Calculated properties

1. Hf2Sr5N6 [C2/m]: r2SCAN crystallographic density D_x 5.81 g/cm^3, signed distance to the hull of all other phases (positive above) 336 meV/atom, cohesive energy 4.85 eV atom⁻¹
2. GaLiSe2 [P-4m2]: r2SCAN+rVV10 crystallographic density D_x 4.30 g/cm^3, signed distance to the hull of all other phases (positive above) 21 meV/atom, cohesive energy 3.53 eV atom⁻¹ [experimental value: GaLiSe2 (Pna21): density = 4.24 g/cm³ (single crystal, calculated from X-ray cell)]
3. MnPO4 [C2/c]: r2SCAN+U crystallographic density D_x 3.76 g/cm^3, signed distance to the hull of all other phases (positive above) -35 meV/atom [experimental value: MnPO4 (purpurite, Pnma): density = 3.4 g/cm³]
4. Al2CdCsAs3 [Ama2]: r2SCAN+rVV10 crystallographic density D_x 4.67 g/cm^3, signed distance to the hull of all other phases (positive above) 24 meV/atom, cohesive energy 3.25 eV atom⁻¹
5. ilmenite-type ZnGeO3 [R-3]: r2SCAN+rVV10 crystallographic density D_x 6.32 g/cm^3, signed distance to the hull of all other phases (positive above) 13 meV/atom, cohesive energy 4.68 eV atom⁻¹
6. CdMgSrP2 [P21/c]: r2SCAN crystallographic density D_x 4.05 g/cm^3, signed distance to the hull of all other phases (positive above) -8 meV/atom, cohesive energy 3.24 eV atom⁻¹
7. Rb2Ba3Mo3Re2O20 [I41/a]: r2SCAN crystallographic density D_x 4.99 g/cm^3, signed distance to the hull of all other phases (positive above) 20 meV/atom, cohesive energy 5.67 eV atom⁻¹
8. TiMnN2 [Pna21]: r2SCAN crystallographic density D_x 4.45 g/cm^3, cohesive energy 5.59 eV atom⁻¹
9. Eu2B2O5 [P-1]: r2SCAN crystallographic density D_x 5.42 g/cm^3, signed distance to the hull of all other phases (positive above) 29 meV/atom, cohesive energy 6.40 eV atom⁻¹
10. In26CuMoP26 [R3m]: r2SCAN+rVV10 crystallographic density D_x 4.87 g/cm^3, cohesive energy 3.42 eV atom⁻¹
11. Zr3SiB4 [P-6m2]: r2SCAN crystallographic density D_x 5.77 g/cm^3, signed distance to the hull of all other phases (positive above) 120 meV/atom, cohesive energy 6.74 eV atom⁻¹, electronic DOS g(E_F) 0.19 per eV per atom
12. CaNa7Si8O7N9 [P1]: r2SCAN+rVV10 crystallographic density D_x 2.98 g/cm^3, signed distance to the hull of all other phases (positive above) 26 meV/atom, cohesive energy 5.38 eV atom⁻¹